{"compound": "Al3 Au1 Sc4", "space_group": "#123", "method": "r²SCAN", "ρλ figure of merit along the worst transport axis [×10⁻¹⁶ Ω m²]": 33.5}
{"compound": "Mn3 Pd12 Sn1", "space_group": "#123", "method": "r²SCAN", "ρλ figure of merit along the worst transport axis [×10⁻¹⁶ Ω m²]": 15.2, "transport spin polarization Pt [%]": 18}
{"compound": "Cu1 Ga5 La1", "space_group": "#123", "method": "r²SCAN", "ρλ figure of merit along the worst transport axis [×10⁻¹⁶ Ω m²]": 14.9}
{"compound": "Ga1 Rh5 Sc2", "space_group": "#55", "method": "r²SCAN", "ρλ figure of merit along the worst transport axis [×10⁻¹⁶ Ω m²]": 18.1}
{"compound": "Mn9 W2 Zr1", "space_group": "#166", "method": "r²SCAN", "ρλ figure of merit along the worst transport axis [×10⁻¹⁶ Ω m²]": 55.2}
{"compound": "Ag8 Sr3 Zn3", "space_group": "#12", "method": "r²SCAN", "ρλ figure of merit along the worst transport axis [×10⁻¹⁶ Ω m²]": 23.7}
{"compound": "CuAu12Zn3", "space_group": "P4/mmm", "method": "r²SCAN", "ρλ figure of merit along the worst transport axis [×10⁻¹⁶ Ω m²]": 10.5}
{"compound": "Al4 Nb3 Ti2", "space_group": "#12", "method": "r²SCAN", "ρλ figure of merit along the worst transport axis [×10⁻¹⁶ Ω m²]": 27.4}